{"formula": "Al₃Sc (scandium trialuminide)", "sg": "No. 221", "case": "interstitial B diffusion", "xc": "PBEsol + harmonic transition-state theory on rescaled r²SCAN geometries and vibrations", "remark": "not checked against measurements", "log10 diffusivity (m²/s, T = 100 °C)": -27.8, "log10 diffusivity (m²/s, T = 400 °C)": -18.0, "log10 diffusivity (m²/s, T = 800 °C)": -13.5, "Arrhenius activation energy E_a of diffusion at 400 °C [eV]": 1.62, "log₁₀ of the diffusivity prefactor in m²/s at 400 °C": -5.9}